| Compound | Symmetry | Functional | Result |
|---|---|---|---|
| MnNi7As2 | I4/mmm | r2SCAN + SOC | orbital moment per Mn atom (M ∥ c) 0.015 Bohr magnetons; mL(Mn) with spins along the a direction 0.015 Bohr magnetons |
| Zr2Co2Ir2ZnIn | P-4m2 | r2SCAN + SOC | orbital moment per Co atom (M ∥ c) 0.045 Bohr magnetons; orbital moment per Ir atom (M ∥ c) 0.032 Bohr magnetons; mL(Co) with spins along the a direction 0.050 Bohr magnetons; mL(Ir) with spins along the a direction 0.025 Bohr magnetons |
| HgMnS2 | R-3m | r2SCAN + SOC | orbital moment per Mn atom (M ∥ c) 0.005 Bohr magnetons; mL(Mn) with spins along the a direction 0.002 Bohr magnetons |
| Fe₅Al | Cmmm | r2SCAN + SOC | mL(Al) with spins along the a direction -0.002 Bohr magnetons; m_orb(Al) for M ∥ b -0.002 Bohr magnetons |
| VFe₃Si₂ | P3̄m1 | r2SCAN + SOC | vanadium orbital moment m_orb for the [0.50 1 −0.45] spin direction -0.003 Bohr magnetons |
| ScMgNi₁₀ | Pmmm | r2SCAN + SOC | mL(Sc) with spins along the a direction -0.006 Bohr magnetons |
| KCuVCl6 | C2 | r2SCAN + SOC | copper orbital moment m_orb for the [0.64 0 1] spin direction 0.025 Bohr magnetons; vanadium orbital moment m_orb for the [0.64 0 1] spin direction -0.036 Bohr magnetons |
| EuAl₂Si₂O₈ | P3̄ | r2SCAN + SOC | orbital moment per Eu atom (M ∥ c) 0.006 Bohr magnetons; mL(Eu) with spins along the a direction 0.006 Bohr magnetons |
| CoRu2B2 | P4/mbm | r2SCAN + SOC | orbital moment per Co atom (M ∥ c) 0.036 Bohr magnetons; mL(Co) with spins along the a direction 0.043 Bohr magnetons |
| Fr₂MnCl₆ | Fm3̄m | r2SCAN + SOC | orbital moment per Mn atom (M ∥ c) 0.004 Bohr magnetons; mL(Mn) with spins along the a direction 0.004 Bohr magnetons |
| VTeSe₄ | C2/m | r2SCAN + SOC | vanadium orbital moment m_orb for the [−0.22 0 1] spin direction -0.028 Bohr magnetons |
| Ni₈PtGe₂ | Immm | r2SCAN + SOC | mL(Pt) with spins along the a direction 0.020 Bohr magnetons |
| Sc₂Fe₃Al | P6₃/mmc | r2SCAN + SOC | orbital moment per Fe atom (M ∥ c) 0.050 Bohr magnetons; mL(Fe) with spins along the a direction 0.046 Bohr magnetons |
| TaMnNi₁₄ | P4/mmm | r2SCAN + SOC | orbital moment per Ta atom (M ∥ c) 0.002 Bohr magnetons; orbital moment per Mn atom (M ∥ c) 0.016 Bohr magnetons; mL(Ta) with spins along the a direction 0.001 Bohr magnetons; mL(Mn) with spins along the a direction 0.019 Bohr magnetons |
| TiMn2B2 | I4/mmm | r2SCAN + SOC | orbital moment per Mn atom (M ∥ c) 0.014 Bohr magnetons; mL(Mn) with spins along the a direction 0.014 Bohr magnetons |
| Fe₂NiAu | P4/mmm | r2SCAN + SOC | orbital moment per Fe atom (M ∥ c) 0.059 Bohr magnetons; orbital moment per Ni atom (M ∥ c) 0.036 Bohr magnetons; mL(Fe) with spins along the a direction 0.057 Bohr magnetons; mL(Ni) with spins along the a direction 0.041 Bohr magnetons |